Calculations on hexagonal Ca5Pb3 (P63/mcm) with DFT (r2SCAN) yield a ρ of 5.15 g/cc, a formation energy ΔEcp relative to the most competing phases of 25 meV atom⁻¹, a cohesive energy Ec of 3.04 eV per atom and an electronic DOS g(EF) of 0.73 per eV per atom. With DFT (r2SCAN), we obtain for cubic Zr12Al12C4S (F-43m) (no spin) a ρ of 5.13 g/cc, a cohesive energy Ec of 5.65 eV per atom and an electronic DOS g(EF) of 0.705 per eV per atom. With r²SCAN+rVV10, we obtain for orthorhombic MgIrB (Pnma) a ρ of 10.18 g/cc, a formation energy ΔEcp relative to the most competing phases of 99 meV atom⁻¹, a cohesive energy Ec of 5.61 eV per atom and an electronic DOS g(EF) of 0.26 per eV per atom. Calculations on orthorhombic Ca4BiBr5 (Cmmm) with r²SCAN+rVV10 yield a ρ of 3.88 g/cc, a formation energy ΔEcp relative to the most competing phases of 50 meV atom⁻¹ and a cohesive energy Ec of 3.84 eV per atom. Calculations on triclinic Pd(AsF6)2 (P-1) with r²SCAN+rVV10 yield a ρ of 4.38 g/cc, a formation energy ΔEcp relative to the most competing phases of -52 meV atom⁻¹ and a cohesive energy Ec of 3.55 eV per atom. Calculations on Ba2ZnO3 (C2/c) with DFT (r2SCAN) yield a ρ of 6.16 g/cc, a formation energy ΔEcp relative to the most competing phases of -28 meV atom⁻¹ and a cohesive energy Ec of 4.78 eV per atom. Calculations on monoclinic GdMoO5 (P21/c) with DFT (r2SCAN) yield a ρ of 5.32 g/cc, a formation energy ΔEcp relative to the most competing phases of 53 meV atom⁻¹ and a cohesive energy Ec of 6.01 eV per atom. Calculations on trigonal Rb3Bi2I6Cl3 (P-3m1) with r²SCAN+rVV10 yield a ρ of 4.45 g/cc, a formation energy ΔEcp relative to the most competing phases of 46 meV atom⁻¹ and a cohesive energy Ec of 2.67 eV per atom. Calculations on monoclinic Au2Ga2TeS3 (C2) with DFT (r2SCAN) yield a ρ of 6.71 g/cc, a formation energy ΔEcp relative to the most competing phases of 147 meV atom⁻¹ and a cohesive energy Ec of 3.35 eV per atom. Calculations on GdBiTe3 (R3m) with DFT (r2SCAN) yield a ρ of 6.88 g/cc, a formation energy ΔEcp relative to the most competing phases of 31 meV atom⁻¹ and a cohesive energy Ec of 3.56 eV per atom. With r²SCAN+D4, we obtain for WTeSe (C2/m) a ρ of 8.95 g/cc, a formation energy ΔEcp relative to the most competing phases of 15 meV atom⁻¹ and an electronic DOS g(EF) of 0.23 per eV per atom. With DFT (r2SCAN), we obtain for orthorhombic CaPdZn (Pnma) a ρ of 5.89 g/cc, a formation energy ΔEcp relative to the most competing phases of -17 meV atom⁻¹, a cohesive energy Ec of 3.20 eV per atom and an electronic DOS g(EF) of 0.35 per eV per atom. With DFT (r2SCAN), we obtain for cubic ordered Cd0.75Zn0.25S (P-43m) a ρ of 4.64 g/cc, a formation energy ΔEcp relative to the most competing phases of 13 meV atom⁻¹ and a cohesive energy Ec of 2.89 eV per atom. Calculations on orthorhombic CeTmRu (Pnma) with DFT (r2SCAN) yield a ρ of 9.33 g/cc, a formation energy ΔEcp relative to the most competing phases of -46 meV atom⁻¹ and an electronic DOS g(EF) of 1.10 per eV per atom. With DFT (r2SCAN), we obtain for triclinic ordered Ga0.5Al1.5O3 (P-1) a ρ of 4.27 g/cc, a formation energy ΔEcp relative to the most competing phases of 12 meV atom⁻¹ and a cohesive energy Ec of 6.06 eV per atom. With r²SCAN+rVV10, we obtain for trigonal AgNb2S4 (P3m1) a ρ of 5.32 g/cc, a formation energy ΔEcp relative to the most competing phases of 12 meV atom⁻¹, a cohesive energy Ec of 5.21 eV per atom and an electronic DOS g(EF) of 0.38 per eV per atom. Calculations on orthorhombic Sc2CoSn6 (Cmmm) with DFT (r2SCAN) yield a ρ of 7.13 g/cc, a formation energy ΔEcp relative to the most competing phases of 28 meV atom⁻¹, a cohesive energy Ec of 3.88 eV per atom and an electronic DOS g(EF) of 0.43 per eV per atom. Calculations on MgGa2SiN4 (Pmn21) with optB86b-vdW yield a ρ of 4.61 g/cc and a formation energy ΔEcp relative to the most competing phases of 6 meV atom⁻¹. Calculations on orthorhombic SrAu2 (Imma) with DFT (LDA) yield a ρ of 11.64 g/cc, a formation energy ΔEcp relative to the most competing phases of -48 meV atom⁻¹ and an electronic DOS g(EF) of 0.29 per eV per atom. With r²SCAN+rVV10, we obtain for cubic ErCu4Ag (F-43m) a ρ of 10.23 g/cc, a formation energy ΔEcp relative to the most competing phases of -55 meV atom⁻¹ and an electronic DOS g(EF) of 0.55 per eV per atom. Calculations on hexagonal ScCuGe (P-62m) with r²SCAN+rVV10 yield a ρ of 6.29 g/cc, a formation energy ΔEcp relative to the most competing phases of -63 meV atom⁻¹, a cohesive energy Ec of 4.86 eV per atom and an electronic DOS g(EF) of 0.15 per eV per atom. Calculations on ZnMoN2 (P63mc) with DFT (r2SCAN) yield a ρ of 7.49 g/cc, a formation energy ΔEcp relative to the most competing phases of 8 meV atom⁻¹ and a cohesive energy Ec of 4.60 eV per atom. Calculations on Fe4CoB2P (I4/mcm) with DFT (r2SCAN) yield a ρ of 7.35 g/cc, a formation energy ΔEcp relative to the most competing phases of 59 meV atom⁻¹, a cohesive energy Ec of 5.16 eV per atom and an electronic DOS g(EF) of 0.79 per eV per atom. Calculations on Sr7MnRu8F48 (P1) with DFT (r2SCAN) yield a ρ of 4.77 g/cc, a formation energy ΔEcp relative to the most competing phases of 18 meV atom⁻¹ and a cohesive energy Ec of 4.49 eV per atom. Calculations on hexagonal MoRu3 (P-6m2) with DFT (r2SCAN) yield a ρ of 11.82 g/cc, a formation energy ΔEcp relative to the most competing phases of 108 meV atom⁻¹, a cohesive energy Ec of 6.07 eV per atom and an electronic DOS g(EF) of 0.97 per eV per atom. With DFT (r2SCAN), we obtain for hexagonal Hf9W4B (P63/mmc) a ρ of 14.47 g/cc, a formation energy ΔEcp relative to the most competing phases of 12 meV atom⁻¹, a cohesive energy Ec of 6.98 eV per atom and an electronic DOS g(EF) of 0.54 per eV per atom. With DFT (r2SCAN), we obtain for Mg2C (Fm-3m) a ρ of 2.53 g/cc, a formation energy ΔEcp relative to the most competing phases of 161 meV atom⁻¹ and a cohesive energy Ec of 3.52 eV per atom. In the lab, it shows a density of 2.503 g/cm³ (cubic). With DFT (r2SCAN), we obtain for hexagonal Y2O2S (P-3m1) a ρ of 4.89 g/cc, a formation energy ΔEcp relative to the most competing phases of -105 meV atom⁻¹ and a cohesive energy Ec of 6.89 eV per atom. As measured, it has a density of 4.9 g/cm³ (hexagonal). Calculations on orthorhombic ZnAlON (Pmc21) with DFT (r2SCAN) yield a ρ of 4.61 g/cc, a formation energy ΔEcp relative to the most competing phases of -10 meV atom⁻¹ and a cohesive energy Ec of 4.86 eV per atom. Calculations on tetragonal copper aluminium ditelluride (I-42d) with DFT (r2SCAN) yield a ρ of 5.24 g/cc, a formation energy ΔEcp relative to the most competing phases of -37 meV atom⁻¹ and a cohesive energy Ec of 3.43 eV per atom. In experiments on CuAlTe2 (I-42d), the density is 5.5 g/cm³ (chalcopyrite). Calculations on hexagonal MnRuP (P-62m) with DFT (r2SCAN) yield a ρ of 7.75 g/cc, a formation energy ΔEcp relative to the most competing phases of 14 meV atom⁻¹, a cohesive energy Ec of 4.97 eV per atom and an electronic DOS g(EF) of 0.27 per eV per atom. Calculations on NaCH2ON5·2H2O (C2/c) with DFT (r2SCAN) yield a ρ of 1.68 g/cc, a formation energy ΔEcp relative to the most competing phases of 250 meV atom⁻¹ and a cohesive energy Ec of 3.95 eV per atom.